Computed values

| Compound | Symmetry | Theory | Superconducting temperature by anisotropic Eliashberg theory in r2SCAN [K] |
|---|---|---|---|
| RbAg2In9 | I4_1/amd, no. 141 | anisotropic Eliashberg theory in r²SCAN | 4.3 |
| ScRuB2 | Pnma, no. 62 | anisotropic Eliashberg theory in r²SCAN | 11.3 |
| Ca2Er3Te6 | C2/m, no. 12 | anisotropic Eliashberg theory in r²SCAN | 0.0 |
| WCo2B4 | Immm, no. 71 | anisotropic Eliashberg theory in r²SCAN | 0.0 |